First-principles data

compound & symmetry & method & unsigned on-site spin magnetic moment (O, w/ SOC) [Bohr magnetons] & total spin magnetization with SOC [μB per formula unit] \\
\hline
BaGaTeO6 & P-31c, no. 163 & r2SCAN & 0.15 & 1.00 \\